Computed values

Crystal, Symmetry, Case, Theory, Remark, Result
monoclinic PdCuBr6, C2/m, "2D form, 1L", r2SCAN+D3(BJ), -, ionization energy 6.55 eV
(001)-oriented triclinic Mn2CuAs2O8 surface, P-1, 12.3 Å thin film, PET-OMat-S (machine-learned potential), -, surface energy 0.33 J/m2
orthorhombic SrNi4P2, Cmmm, -, PET-OMat-S (machine-learned potential), without LO-TO splitting, top optical phonon 391 cm-1
rhombohedral Zr6ON3, R3, -, MACE-MPA-0 (machine-learned potential), -, transverse speed of sound in a polycrystal 3.712 km/s; elastic Debye temperature 504.0 K
trigonal Sn2Sb2Te5, P-3m1, "neutral interstitial H atom (H(i)), pure-element reservoirs, 36-atom supercell", DFT-HSE06, doubtful: it includes the strain energy of another functional's geometry, defect formation energy 1.36 eV
(110)-oriented tetragonal AuAgIn surface, I4mm, 9.0 Å thin film, OFR2, doubtful: it includes the strain energy of another functional's geometry, surface energy 0.64 J/m2
(100)-oriented monoclinic Y2Sc2AlN5 surface, C2/m, 18.8 Å thin film, DFT (LDA), doubtful: the gap is so narrow that the bands may be crossed or inverted, calculated smallest direct gap 0.038 eV
Sc4RhPd2Ag, R-3m, "(10-10) surface, 5.3 Å film", DFT-PBEsol, -, work function 3.44 eV
Ge2N2O, Cm, "Li substituting for Ge, 1 in 12", DFT-HSE06, -, lattice constant a 5.818 Å; lattice constant b 9.422 Å; lattice constant c 5.177 Å; mean distance from the doped site to its 4 nearest neighbours 1.934 Å; change in volume per atom 2.127 %
rhombohedral Sb2Te3, R-3m, "Bi on the Sb site (Bi(Sb)), 1/14 substitution", DFT-r2SCAN, doubtful: it includes the strain energy of another functional's geometry, substitution energy -0.32 eV
(100)-oriented tetragonal SrPdRuGe2 surface, I-4m2, 4.2 Å thin film, optB88-vdW, doubtful: it includes the strain energy of another functional's geometry, surface energy 1.29 J/m2
monoclinic ZrTiSn2S8, P2/m, "Te on the S site (Te(S)) (next to 2 Sn and 1 Zr), 1/16 substitution", r2SCAN+D3(BJ), -, substitution energy 1.06 eV